DFT results

Formula; Case; Method; Remark; Result
monoclinic HfO2(010) between W(110) electrodes; "O atom (bonded to 4 Hf at 2.12 to 2.29 Å; 4.0 Å from the defect's centre; 4.1 Å into the monoclinic HfO2(010) from the electrode's outer plane) at N on O's site (1.5 Å outside the electrode's outer plane) in a stack"; PBEsol ΔSCF on r2SCAN geometries; "atoms' shifts narrowly missed their lab check; one small model of the interface; atoms move off their sites; the oxide's binding energies are probably too high"; O 1s core-electron binding energy (CEBE) from the Fermi level, with one-line calibration to experiment 531.52 eV
GaN(101̄0) with coadsorbed NH₂ and H, one on each first-layer Ga and N atom, respectively; "O atom (in CO; bonded to C; accepting an H bond from N) of reacted CO (turned into CH2NO (with NH2 from the slab, on Ga)), at a coverage of 1.01/nm²"; r2SCAN ΔSCF on r2SCAN+rVV10 geometries; "its lab check passed, but had no case like this; other products may be lower"; O 1s BE (vs. E_vac of the adsorbate-free surface, one-point calibration to experiment) 535.37 eV
clean (1̄11) face of ZrO₂ in the monoclinic phase; "surface O atom (bonded to W of the adsorbate; 2.3 Å above the adsorbate-free surface's top heavy atom) beside the adsorbed product of the step WF5* → WF4* + F* (earlier: WF6 dissociates at its bond to F), at a coverage of 0.75/nm²"; HSE06 ΔSCF on r2SCAN+rVV10 geometries; "its lab check passed, but had no case like this; the product may have lower forms"; "O 1s BE (vs. E_vac of the adsorbate-free surface, one-point calibration to experiment) 536.77 eV; ΔBE(O 1s) vs. the substrate peak 1.59 eV"
clean (0001) surface of ruthenium; O atom (bonded to C and Hf) of intact adsorbed Hf(OiPr)4, at a coverage of 0.63/nm²; RPBE ΔSCF on r2SCAN+rVV10 geometries; its lab check passed, but had no case like this; O 1s BE (vs. E_F, one-point calibration to experiment) 530.90 eV
clean (0001) surface of titanium; "O atom (in C4MoO4; bonded to C, and to 3 Ti of the surface; one of 3 alike) of reacted Mo(CO)6 (split into C4MoO4 (on Ti), C (on Ti), O (on Ti) and CO (on Ti)), at a coverage of 0.84/nm²"; PBEsol ΔSCF on r2SCAN+rVV10 geometries; "its lab check passed, but had no case like this; other products may be lower"; O 1s BE (vs. E_F, one-point calibration to experiment) 532.30 eV
fluorinated m-HfO₂(001) with 7.6 bridging F/nm²; O atom (bonded to C, and to Hf of the surface) of intact adsorbed HCOOH, at a coverage of 0.95/nm²; r2SCAN ΔSCF on r2SCAN+rVV10 geometries; "its lab check passed, but had no case like this; one of several forms of this termination; the surface is metastable, as it has a lower form"; "O 1s BE (vs. E_vac of the adsorbate-free surface, one-point calibration to experiment) 538.68 eV; ΔBE(O 1s) vs. the substrate peak 2.25 eV; initial-state component of the O 1s binding energy shift with respect to the substrate line 0.76 eV; final-state contribution to the O 1s core-level shift relative to the substrate peak 1.49 eV"
chlorinated rutile TiO2(110), with 2.6 terminal Cl and 2.6 bridging Cl per nm²; "O atom (bonded to Ru, and to Ti of the surface; one of 2 alike) of intact adsorbed RuO4, at a coverage of 0.87/nm²"; HSE06 ΔSCF on r2SCAN+rVV10 geometries; "its lab check passed, but had no case like this; less sure, as electrons probably drifted into a level that the hole pulls down"; "O 1s BE (vs. E_vac of the adsorbate-free surface, one-point calibration to experiment) 538.38 eV; ΔBE(O 1s) vs. the substrate peak 1.70 eV"
amorphous SiO2 with 4.1 OH per nm²; "surface O atom (bonded to Si, and to Si of the adsorbate; 0.5 Å below the adsorbate-free surface's top heavy atom; one of 3 alike) beside the adsorbed product of the step O-H* + (O)2Si(OEt)2* → (O)3Si(OEt)* + EtOH (earlier: Si(OEt)4 binds at O-H and loses OEt as EtOH, then the grafted group loses OEt as EtOH to another O-H), coverage 0.69 per nm²"; PBEsol ΔSCF on r2SCAN+rVV10 geometries; "its lab check passed, but had no case like this; one small patch, and a learned potential made the glass; the surface is metastable, as it has a lower form; the product may have lower forms"; "O 1s BE (vs. E_vac of the adsorbate-free surface, one-point calibration to experiment) 538.17 eV; ΔBE(O 1s) vs. the substrate peak 0.00 eV"
clean (110) surface of tungsten; O atom (bonded to C and Si) of intact adsorbed Si(OEt)4, at a coverage of 0.88/nm²; r2SCAN ΔSCF on r2SCAN+rVV10 geometries; "its lab check passed, but had no case like this; partly dissociated, with a bond stretched by over 18%; at best metastable, as a reacted form is lower; the hole is probably overscreened in this small cell"; O 1s BE (vs. E_F, one-point calibration to experiment) 532.28 eV
bare CoSi2(111), ending in a Si-Co-Si trilayer; O atom (bonded to C, and to Si of the surface) of intact adsorbed Co2(CO)8, coverage 0.91 per nm²; RPBE ΔSCF on r2SCAN+rVV10 geometries; "its lab check passed, but had no case like this; at best metastable, as a reacted form is lower"; O 1s BE (vs. E_F, one-point calibration to experiment) 531.68 eV
amorphous Al₂O₃ with 7.2 OH groups/nm²; "O atom (in a molecule with no bond to the surface; bonded to C; one of 3 alike) of intact adsorbed tricarbonyl(1,3-cyclohexadiene)ruthenium, at a coverage of 0.90/nm²"; r2SCAN ΔSCF on r2SCAN+rVV10 geometries; "its lab check passed, but had no case like this; one small patch, and a learned potential made the glass; the surface is metastable, as it has a lower form"; "O 1s BE (vs. E_vac of the adsorbate-free surface, one-point calibration to experiment) 538.93 eV; ΔBE(O 1s) vs. the substrate peak 2.90 eV; initial-state component of the O 1s binding energy shift with respect to the substrate line 3.15 eV; final-state contribution to the O 1s core-level shift relative to the substrate peak -0.25 eV"
hydroxylated (0001) slab of wurtzite ZnO (bridging OH: 5.6 nm⁻²); "O atom (in CH4GaO; bonded to H and Ga, and to Zn of the surface) of the adsorbed product of the step O-GaMe2* + H2O → O-GaMe(OH)* + CH4 (earlier: GaMe3 binds at O-H and loses Me as CH4), at a coverage of 0.92/nm²"; HSE06 ΔSCF on r2SCAN+rVV10 geometries; "its lab check passed, but had no case like this; the slab has an unscreened polarization field; the slab's own field lowers the top's lines by roughly 0.2 eV against the substrate's; the product may have lower forms"; "O 1s BE (vs. E_vac of the adsorbate-free surface, one-point calibration to experiment) 535.01 eV; ΔBE(O 1s) vs. the substrate peak 1.89 eV"